HSE06 + SOC run on LaYO₂Se (space group #11), negative charge carriers (e⁻) finished: thermopower at 600 K for a doping level of 1e+18 cm⁻³ = -628 uV/K, thermopower at 600 K for a doping level of 1e+19 cm⁻³ = -430 uV/K, thermopower at 600 K for a doping level of 1e+20 cm⁻³ = -240 uV/K, thermopower at 600 K for a doping level of 1e+21 cm⁻³ = -96 uV/K
HSE06 + SOC run on Rb3CuO2 (space group P21/c), electrons finished: thermopower at 600 K for a doping level of 1e+18 cm⁻³ = -540 uV/K, thermopower at 600 K for a doping level of 1e+19 cm⁻³ = -343 uV/K, thermopower at 600 K for a doping level of 1e+20 cm⁻³ = -161 uV/K, thermopower at 600 K for a doping level of 1e+21 cm⁻³ = -32 uV/K
HSE06 + SOC run on ZnGa₄As₄S (space group #160), holes finished: thermopower at 600 K for a doping level of 1e+18 cm⁻³ = 474 uV/K, thermopower at 600 K for a doping level of 1e+19 cm⁻³ = 281 uV/K, thermopower at 600 K for a doping level of 1e+20 cm⁻³ = 131 uV/K, thermopower at 600 K for a doping level of 1e+21 cm⁻³ = 50 uV/K
HSE06 + SOC run on Te2Se (space group P63mc), holes finished: thermopower at 600 K for a doping level of 1e+18 cm⁻³ = 186 uV/K, thermopower at 600 K for a doping level of 1e+19 cm⁻³ = 485 uV/K, thermopower at 600 K for a doping level of 1e+20 cm⁻³ = 308 uV/K, thermopower at 600 K for a doping level of 1e+21 cm⁻³ = 127 uV/K
r2SCAN + SOC run on double perovskite Sr₂MgMoO₆ (space group #87), negative charge carriers (e⁻) finished: thermopower at 600 K for a doping level of 1e+18 cm⁻³ = -739 uV/K, thermopower at 600 K for a doping level of 1e+19 cm⁻³ = -541 uV/K, thermopower at 600 K for a doping level of 1e+20 cm⁻³ = -345 uV/K, thermopower at 600 K for a doping level of 1e+21 cm⁻³ = -164 uV/K
r2SCAN + SOC run on TaNbO₅ (space group #9), holes finished: thermopower at 600 K for a doping level of 1e+18 cm⁻³ = 772 uV/K, thermopower at 600 K for a doping level of 1e+19 cm⁻³ = 574 uV/K, thermopower at 600 K for a doping level of 1e+20 cm⁻³ = 378 uV/K, thermopower at 600 K for a doping level of 1e+21 cm⁻³ = 193 uV/K
r2SCAN + SOC run on LaCuMgSe₃ (space group #11), negative charge carriers (e⁻) (remark: The undoped crystal's own electrons and holes change the coefficient by 10 μV/K or more up to 10¹⁸ per cm³ at 900 K, and the second set's often at heavier doping and lower temperature too. Those values hang on the gap, and on giving electrons and holes the same relaxation time. r2SCAN usually makes a gap too narrow. HSE06 gives these bands a gap of 1.49 eV) finished: thermopower at 600 K for a doping level of 1e+18 cm⁻³ = -515 uV/K, thermopower at 600 K for a doping level of 1e+19 cm⁻³ = -319 uV/K, thermopower at 600 K for a doping level of 1e+20 cm⁻³ = -141 uV/K, thermopower at 600 K for a doping level of 1e+21 cm⁻³ = -50 uV/K
r2SCAN + SOC run on Cu₂MgRh₄S₈ (space group #166), negative charge carriers (e⁻) (remark: The undoped crystal's own electrons and holes change the coefficient by 10 μV/K or more up to 10¹⁸ per cm³ at 300 K, up to 10¹⁹ at 600 K and up to 10²⁰ at 900 K, and the second set's often at heavier doping and lower temperature too. Those values hang on the gap, and on giving electrons and holes the same relaxation time. r2SCAN usually makes a gap too narrow. HSE06 gives these bands a gap of 0.98 eV) finished: thermopower at 600 K for a doping level of 1e+18 cm⁻³ = -221 uV/K, thermopower at 600 K for a doping level of 1e+19 cm⁻³ = -270 uV/K, thermopower at 600 K for a doping level of 1e+20 cm⁻³ = -230 uV/K, thermopower at 600 K for a doping level of 1e+21 cm⁻³ = -78 uV/K
r2SCAN + SOC run on elpasolite K₂NaScF₆, holes (remark: The holes are so heavy that they may hop rather than move in bands, which the calculation assumes) finished: thermopower at 600 K for a doping level of 1e+18 cm⁻³ = 872 uV/K, thermopower at 600 K for a doping level of 1e+19 cm⁻³ = 674 uV/K, thermopower at 600 K for a doping level of 1e+20 cm⁻³ = 475 uV/K, thermopower at 600 K for a doping level of 1e+21 cm⁻³ = 276 uV/K
r2SCAN + SOC run on Ba3Hf2TiO9 (space group P-3m1), holes finished: thermopower at 600 K for a doping level of 1e+18 cm⁻³ = 815 uV/K, thermopower at 600 K for a doping level of 1e+19 cm⁻³ = 617 uV/K, thermopower at 600 K for a doping level of 1e+20 cm⁻³ = 419 uV/K, thermopower at 600 K for a doping level of 1e+21 cm⁻³ = 222 uV/K
HSE06 + SOC run on Ga₂Te₂Se (space group #9), holes finished: thermopower at 600 K for a doping level of 1e+18 cm⁻³ = 538 uV/K, thermopower at 600 K for a doping level of 1e+19 cm⁻³ = 344 uV/K, thermopower at 600 K for a doping level of 1e+20 cm⁻³ = 181 uV/K, thermopower at 600 K for a doping level of 1e+21 cm⁻³ = 68 uV/K
HSE06 + SOC run on Y₂(CN₂)₃ (space group #12), holes finished: thermopower at 600 K for a doping level of 1e+18 cm⁻³ = 704 uV/K, thermopower at 600 K for a doping level of 1e+19 cm⁻³ = 506 uV/K, thermopower at 600 K for a doping level of 1e+20 cm⁻³ = 310 uV/K, thermopower at 600 K for a doping level of 1e+21 cm⁻³ = 129 uV/K
r2SCAN + SOC run on Ca3InAs2N (space group Immm), holes (remark: The undoped crystal's own electrons and holes change the coefficient by 10 μV/K or more up to 10¹⁹ per cm³ at 300 K, up to 10²⁰ at 600 K and up to 10²⁰ at 900 K, and the second set's often at heavier doping and lower temperature too. Those values, of which some even have their sign reversed, hang on the gap, and on giving electrons and holes the same relaxation time. r2SCAN usually makes a gap too narrow. HSE06 gives these bands a gap of 0.02 eV) finished: thermopower at 600 K for a doping level of 1e+18 cm⁻³ = -90 uV/K, thermopower at 600 K for a doping level of 1e+19 cm⁻³ = -46 uV/K, thermopower at 600 K for a doping level of 1e+20 cm⁻³ = 153 uV/K, thermopower at 600 K for a doping level of 1e+21 cm⁻³ = 83 uV/K
HSE06 + SOC run on Sr₃SiO (space group #62), holes finished: thermopower at 600 K for a doping level of 1e+18 cm⁻³ = 544 uV/K, thermopower at 600 K for a doping level of 1e+19 cm⁻³ = 350 uV/K, thermopower at 600 K for a doping level of 1e+20 cm⁻³ = 168 uV/K, thermopower at 600 K for a doping level of 1e+21 cm⁻³ = 44 uV/K
r2SCAN + SOC run on La₆ZnGe₂S₁₄ (space group #143), negative charge carriers (e⁻) finished: thermopower at 600 K for a doping level of 1e+18 cm⁻³ = -648 uV/K, thermopower at 600 K for a doping level of 1e+19 cm⁻³ = -451 uV/K, thermopower at 600 K for a doping level of 1e+20 cm⁻³ = -257 uV/K, thermopower at 600 K for a doping level of 1e+21 cm⁻³ = -86 uV/K
r2SCAN + SOC run on CuPt2S4 (space group P2/m), holes (remark: The undoped crystal's own electrons and holes change the coefficient by 10 μV/K or more up to 10¹⁹ per cm³ at 600 K and up to 10²⁰ at 900 K, and the second set's often at heavier doping and lower temperature too. Those values, of which some even have their sign reversed, hang on the gap, and on giving electrons and holes the same relaxation time. r2SCAN usually makes a gap too narrow. HSE06 gives these bands a gap of 0.98 eV) finished: thermopower at 600 K for a doping level of 1e+18 cm⁻³ = -35 uV/K, thermopower at 600 K for a doping level of 1e+19 cm⁻³ = 347 uV/K, thermopower at 600 K for a doping level of 1e+20 cm⁻³ = 258 uV/K, thermopower at 600 K for a doping level of 1e+21 cm⁻³ = 117 uV/K
HSE06 + SOC run on Zr2Ni2AlBi (space group I-42d), electrons finished: thermopower at 600 K for a doping level of 1e+18 cm⁻³ = -571 uV/K, thermopower at 600 K for a doping level of 1e+19 cm⁻³ = -411 uV/K, thermopower at 600 K for a doping level of 1e+20 cm⁻³ = -226 uV/K, thermopower at 600 K for a doping level of 1e+21 cm⁻³ = -77 uV/K
HSE06 + SOC run on Cu₂HgGeTe₂Se₂ (space group #5), negative charge carriers (e⁻) finished: thermopower at 600 K for a doping level of 1e+18 cm⁻³ = -310 uV/K, thermopower at 600 K for a doping level of 1e+19 cm⁻³ = -194 uV/K, thermopower at 600 K for a doping level of 1e+20 cm⁻³ = -94 uV/K
r2SCAN + SOC run on YSc₃O₆ (space group #11), holes finished: thermopower at 600 K for a doping level of 1e+18 cm⁻³ = 646 uV/K, thermopower at 600 K for a doping level of 1e+19 cm⁻³ = 448 uV/K, thermopower at 600 K for a doping level of 1e+20 cm⁻³ = 252 uV/K, thermopower at 600 K for a doping level of 1e+21 cm⁻³ = 73 uV/K
HSE06 + SOC run on Pb₂OF₂ (space group #137), holes finished: thermopower at 600 K for a doping level of 1e+18 cm⁻³ = 795 uV/K, thermopower at 600 K for a doping level of 1e+19 cm⁻³ = 597 uV/K, thermopower at 600 K for a doping level of 1e+20 cm⁻³ = 399 uV/K, thermopower at 600 K for a doping level of 1e+21 cm⁻³ = 204 uV/K
HSE06 + SOC run on CaB₂S₃O₁₃ (space group #11), holes (remark: The holes are so heavy that they may hop rather than move in bands, which the calculation assumes) finished: thermopower at 600 K for a doping level of 1e+18 cm⁻³ = 814 uV/K, thermopower at 600 K for a doping level of 1e+19 cm⁻³ = 615 uV/K, thermopower at 600 K for a doping level of 1e+20 cm⁻³ = 417 uV/K, thermopower at 600 K for a doping level of 1e+21 cm⁻³ = 221 uV/K
HSE06 + SOC run on Bi4SiSe7 (space group P-3m1), holes finished: thermopower at 600 K for a doping level of 1e+18 cm⁻³ = -112 uV/K, thermopower at 600 K for a doping level of 1e+19 cm⁻³ = 234 uV/K, thermopower at 600 K for a doping level of 1e+20 cm⁻³ = 268 uV/K, thermopower at 600 K for a doping level of 1e+21 cm⁻³ = 101 uV/K
r2SCAN + SOC run on BaAl2Si2O8 (space group P21/c), holes (remark: The holes are so heavy that they may hop rather than move in bands, which the calculation assumes) finished: thermopower at 600 K for a doping level of 1e+18 cm⁻³ = 834 uV/K, thermopower at 600 K for a doping level of 1e+19 cm⁻³ = 636 uV/K, thermopower at 600 K for a doping level of 1e+20 cm⁻³ = 438 uV/K, thermopower at 600 K for a doping level of 1e+21 cm⁻³ = 240 uV/K
HSE06 + SOC run on CuGeAsS (space group #160), holes finished: thermopower at 600 K for a doping level of 1e+18 cm⁻³ = 224 uV/K, thermopower at 600 K for a doping level of 1e+19 cm⁻³ = 376 uV/K, thermopower at 600 K for a doping level of 1e+20 cm⁻³ = 197 uV/K, thermopower at 600 K for a doping level of 1e+21 cm⁻³ = 62 uV/K